Calculated properties

Compound	Symmetry	Case	Functional	Formation enthalpy [eV]
tetragonal ordered Hf₀.₅Ti₁.₅Pd	P4mm	neutral missing palladium atom (8-fold site), 24-atom supercell, referenced to the pure elements	r²SCAN+rVV10	2.63